Simulation summary

O-deficient site (V_O) with added H close to the a-HfO2/a-SiO2 interface, 1.2 Å from interface 1 on the amorphous HfO2 side; HSE06 (remark: one site in one model; the passivant doesn't stay bonded at the defect; this method missed its lab check); isotropic part of the 177Hf hyperfine tensor at the atom with the largest spin, charge state +2: 257.1 MHz
a-HfO2/a-InGa3Zn2O8 interface with a nearby oxygen vacancy, at a depth of 3.0 Å in amorphous HfO2 from interface 2, 3-fold coordinated by Hf; HSE06 (remark: one site in one model; this method missed its lab check); isotropic part of the 177Hf hyperfine tensor at the atom with the largest spin, charge state +1: 247.7 MHz
interstitial H near the interface of amorphous HfO2 on amorphous Al2O3, 1.4 Å into the amorphous Al2O3 from interface 2, bonded to 1 O at charge +1, bonded to 2 Hf at charge -1; HSE06 (remark: one site in one model; the H stays a proton, with its electrons on the stack's own atoms; this method missed its lab check); isotropic part of the 177Hf hyperfine tensor at the atom with the largest spin, charge state 0: 292.0 MHz